Simulation summary

- RhTe6Br3 (space group R-3c): r²SCAN+rVV10 mass per unit volume 5.96 g/cm^3, E_compound − E_competing phases -45 meV atom⁻¹, cohesive energy per atom 2.88 eV per atom